Calculated properties

r²SCAN gives interstitial Co in hexagonal La2O3 (P-3m1) (remark: this charge state isn't settled) a nearest-neighbour Co–O distance, charge state +5 of 1.75 Å, a nearest-neighbour Co–O distance, charge state +4 of 1.78 Å and a nearest-neighbour Co–O distance, charge state -3 of 2.00 Å.
DD-RSH-CAM gives Co in an interstitial position in rhombohedral GaInZnO4 (R3m) (remark: the guest may have taken a host atom's site; this charge state isn't settled) a nearest-neighbour Co–O distance, charge state +4 of 1.76 Å.